Calculated properties

monoclinic hafnium dioxide in P2₁/c, #14, missing O atom next to a La-on-Hf substitution (v(O)–La(Hf)), charge +2, spin 1/2, on the O site with 3 Hf at a mean 2.08 Å, about C1 symmetry, nucleus: Hf with 7 O at 2.04 to 2.21 Å, 2.19 Å from the atom with the most spin / DFT-HSE06 (remark: the isotropic part lacks core polarization) / ¹⁷⁷Hf principal hyperfine coupling constant (smallest in magnitude): -13.3 MHz / hafnium-177 hyperfine interaction tensor eigenvalue with the middle absolute value: -13.8 MHz / ¹⁷⁷Hf HFC principal value A_ii (greatest in magnitude): -15.7 MHz